[MACE-MPA-0+D3(BJ) (machine-learned potential)] ZnInPSe (R3m): shear modulus (VRH average) = 25.07 GPa, polycrystalline Young's modulus (Hill) = 66.93 GPa, second-order elastic constant C11 = 106.8 GPa, second-order elastic constant C12 = 50.36 GPa, second-order elastic constant C13 = 42.42 GPa, second-order elastic constant C33 = 123.6 GPa
[EAM (force field)] PdAgCu₃ (C2/c): shear modulus (VRH average) = 24.89 GPa, polycrystalline Young's modulus (Hill) = 70.26 GPa, Voigt-Reuss-Hill Poisson ratio ν_VRH = 0.411, longitudinal sound velocity vl (polycrystalline) = 4.108 km/s, polycrystalline shear wave velocity = 1.595 km/s, elastic Debye temperature θD = 224.7 K
[rev-vdW-DF2] HfZrS2Se2 (P2/m): shear modulus (VRH average) = 25.26 GPa, polycrystalline Young's modulus (Hill) = 61.33 GPa, Voigt-Reuss-Hill Poisson ratio ν_VRH = 0.214
[PET-OMAD-S (machine-learned potential)] ordered CsK₀.₅Rb₀.₅S₃ (Cm): shear modulus (VRH average) = 8.56 GPa, polycrystalline Young's modulus (Hill) = 21.69 GPa, Voigt-Reuss-Hill Poisson ratio ν_VRH = 0.268, longitudinal sound velocity vl (polycrystalline) = 2.897 km/s, polycrystalline shear wave velocity = 1.632 km/s, elastic Debye temperature θD = 173.7 K